{"compound": "Fe3Pt4Al", "space_group": "Pmmm", "method": "DFT (PBEsol)", "bulk modulus [GPa]": 223}
{"compound": "AgTi7", "space_group": "Fm-3m, no. 225", "method": "MACE-MPA-0 (machine-learned potential)", "bulk modulus [GPa]": 116}
{"compound": "CoPt12Li3", "space_group": "P4/mmm", "method": "MACE-MPA-0 (machine-learned potential)", "bulk modulus [GPa]": 187}
{"compound": "K3Rb3H4Br2", "space_group": "C2, no. 5", "method": "PET-MAD-S 1.6 (machine-learned potential)", "bulk modulus [GPa]": 13}
{"compound": "Ir5Pd", "space_group": "P4/mmm, no. 123", "system": "at the lattice parameters of Pt5Pd", "method": "HSE06 hybrid DFT", "bulk modulus [GPa]": 237}
{"compound": "Li2V2SeTe3", "space_group": "P3m1", "system": "at 4 GPa", "method": "r2SCAN meta-GGA", "bulk modulus [GPa]": 72}
{"compound": "VRuCo2", "space_group": "P4/mmm", "method": "PET-OMat-S (machine-learned potential)", "bulk modulus [GPa]": 236}
{"compound": "Ca3N2", "space_group": "P6_3/mmc, no. 194", "method": "r2SCAN meta-GGA", "bulk modulus [GPa]": 72}
{"compound": "MgBeZn2Se4", "space_group": "I-42m, no. 121", "method": "DFT (PBEsol)", "bulk modulus [GPa]": 63}
{"compound": "Ni5Si", "space_group": "Cmmm", "method": "PET-OMat-S (machine-learned potential)", "bulk modulus [GPa]": 208}
{"compound": "Y3Tl", "space_group": "Pm-3m, no. 221", "method": "HISS", "bulk modulus [GPa]": 43}
{"compound": "Y3Co3Sn", "space_group": "Cmcm, no. 63", "method": "MACE-MPA-0 (machine-learned potential)", "bulk modulus [GPa]": 80}
{"compound": "RuCo5", "space_group": "P-62m, no. 189", "method": "r2SCAN meta-GGA", "bulk modulus [GPa]": 216}
{"compound": "SrLaCd2Si2", "space_group": "Pmma, no. 51", "method": "SevenNet-l3i5 (machine-learned potential)", "bulk modulus [GPa]": 45}
{"compound": "V2NbGe2", "space_group": "P4/mbm, no. 127", "method": "MACE-MPA-0 (machine-learned potential)", "bulk modulus [GPa]": 185}
{"compound": "Mg2HgZn2S5", "space_group": "I-4m2, no. 119", "method": "PET-OMat-S+D3(BJ) (machine-learned potential)", "bulk modulus [GPa]": 65}